formula; space group; case; theory; remark; luminescence band width at 0 K for capture of an electron by the defect with charge +2 [eV]; emission FWHM at 0 K for hole capture in charge state +1 [eV]
4H-SiC; P6₃mc, no. 186; complex formed by a chlorine-for-carbon substitution and an interstitial hydrogen atom (Cl(C)–Hᵢ), at the k site of C, total magnetic moment 0 μ_B for q = +2 and 1 μ_B for q = +1; DD-r²SCAN; such values missed their lab check; 0.27; 0.48